Simulation summary

1. Ti2NbMn3 (P4/mmm): LDA volume 12.7 Å³ per atom